Simulation summary

Compound & Space group & Functional & ΔEf [eV per atom] \\
\hline
Hf6Bi2P & P-62m, no. 189 & r²SCAN & -0.47 \\